Q: What does SCAN give for MgZnSe2 (magnesium zinc selenide) in No. 166 (at a pressure of 1 GPa)?
A: The volume is 19.3 Å³ per atom.

Q: What does PBE give for Pb3Si in R3m?
A: The volume is 37.3 Å³ per atom.

Q: What does vdW-DF-cx give for MgZnO2 (magnesium zinc oxide) in No. 8?
A: The volume is 12.0 Å³ per atom.

Task: estimate the GFN1-xTB (tight binding) result for InGa3AlN5 (indium gallium aluminum nitride) in No. 1 (P1 configuration, 80% heteroatomic pairs).
Answer: volume 13.5 Å³ per atom